{"compound": "Cu", "space_group": "Fm-3m", "system": "ordered alloy with Be substituting for 1 of 16 Cu atoms, Cu15Be (neutral, Im-3m), loaded in tension along [110] with the transverse and shear stresses relaxed", "method": "GGA-PBEsol", "σ_true at 1% tensile strain [GPa]": 1.42, "σ_true at 2.5% tensile strain [GPa]": 2.96, "σ_true at 5% tensile strain [GPa]": 4.73, "σ_true at 6.2% tensile strain [GPa]": 4.91, "σ_true at 7.5% tensile strain [GPa]": 4.84, "σ_true at 10% tensile strain [GPa]": 3.54}
{"compound": "Ge3N4", "space_group": "P63/m", "system": "β-Si3N4-type structure, in tension along [10-10], other stresses relaxed", "method": "RPBE", "σ_true at 1% tensile strain [GPa]": 2.07, "σ_true at 2.5% tensile strain [GPa]": 5.18, "σ_true at 5% tensile strain [GPa]": 10.5, "σ_true at 7.5% tensile strain [GPa]": 15.7, "σ_true at 10% tensile strain [GPa]": 20.8, "σ_true at 12.5% tensile strain [GPa]": 25.4}
{"compound": "cubic RuSi", "space_group": "Pm-3m", "system": "under uniaxial strain perpendicular to (100), in-plane lattice parameters fixed", "method": "GGA-PBEsol", "remark": "past the first instability in r2SCAN", "σ_true at 48% tensile strain [GPa]": 48.0, "σ_true at 51% tensile strain [GPa]": 47.3}
{"compound": "tetragonal NbAl3", "space_group": "I4/mmm", "system": "D0₂₂, uniaxial tension along [001], other stresses relaxed", "method": "GGA-PBEsol", "remark": "past the first instability in r2SCAN", "σ_true at 17.5% tensile strain [GPa]": 29.3, "σ_true at 20% tensile strain [GPa]": 30.6, "σ_true at 22.5% tensile strain [GPa]": 31.3, "σ_true at 25% tensile strain [GPa]": 31.5, "σ_true at 27.5% tensile strain [GPa]": 31.3, "σ_true at 30% tensile strain [GPa]": 30.8}
{"compound": "Pt2Si", "space_group": "I4/mmm", "system": "in tension along [001], other stresses relaxed", "method": "r²SCAN", "remark": "past the first instability in r2SCAN", "σ_true at 32.5% tensile strain [GPa]": 34.5, "σ_true at 35% tensile strain [GPa]": 35.0, "σ_true at 37.5% tensile strain [GPa]": 35.2, "σ_true at 40% tensile strain [GPa]": 35.3, "σ_true at 42.5% tensile strain [GPa]": 35.2, "σ_true at 45% tensile strain [GPa]": 34.9}
{"compound": "TiN", "space_group": "Fm-3m", "system": "ordered alloy with Ir on 1 of 8 Ti sites, neutral Ti7IrN8 cell of symmetry Fm-3m, in tension along [100], other stresses relaxed", "method": "GGA-PBEsol", "σ_true at 1% tensile strain [GPa]": 3.73, "σ_true at 2.5% tensile strain [GPa]": 6.18, "σ_true at 5% tensile strain [GPa]": 9.11, "σ_true at 7.5% tensile strain [GPa]": 11.5, "σ_true at 10% tensile strain [GPa]": 14.7, "σ_true at 12.5% tensile strain [GPa]": 18.6}
{"compound": "hexagonal ZrB2", "space_group": "P6/mmm", "system": "AlB2-type, uniaxial tension along [10-10], other stress components relaxed", "method": "RPBE", "σ_true at 1% tensile strain [GPa]": 4.99, "σ_true at 2.5% tensile strain [GPa]": 11.9, "σ_true at 5% tensile strain [GPa]": 21.5, "σ_true at 7.5% tensile strain [GPa]": 27.6, "σ_true at 8.8% tensile strain [GPa]": 29.0, "σ_true at 10% tensile strain [GPa]": 29.9}
{"compound": "cubic NbN", "space_group": "Fm-3m", "system": "uniaxial tension along [111] superimposed on a constant hydrostatic pressure of 8 GPa, other stress components relaxed, stress and strain relative to the hydrostatic state", "method": "GGA-PBEsol", "remark": "in r2SCAN the structure is unstable, or nearly so, even before it's strained", "σ_true at 27.5% tensile strain [GPa]": 68.6, "σ_true at 30% tensile strain [GPa]": 75.9, "σ_true at 32.5% tensile strain [GPa]": 83.1, "σ_true at 35% tensile strain [GPa]": 89.9, "σ_true at 37.5% tensile strain [GPa]": 96.1, "σ_true at 40% tensile strain [GPa]": 101.3}